{"formula": "t-ZrO2 (110) slab in vacuum (P42/nmc, 6 cation layers)", "case": "planes indexed using lattice constants 3.6, 3.6, 5.2 Å, after adsorption of 2 NH3 on each face of the 26 Å² cell", "xc": "r²SCAN+rVV10", "remark": "not checked against measurements; it may have no barrier to the lower form; only metastable", "in-plane polar displacement of cations relative to anions at the film centre (magnitude) [Å]": 0.023, "magnitude of the relative cation–anion displacement along the surface normal in the middle of the slab [Å]": 0.000}
{"formula": "isolated slab with 6 metal-atom layers built from bulk antipolar Pbca HfO2 in the (100) orientation", "case": "10.0 × 5.2 × 5.0 Å cell setting, surface peroxide formed by adding 1 O per face per 26 Å² cell", "xc": "r²SCAN+rVV10", "remark": "not checked against measurements", "in-plane polar displacement of cations relative to anions at the film centre (magnitude) [Å]": 0.057, "magnitude of the relative cation–anion displacement along the surface normal in the middle of the slab [Å]": 0.000}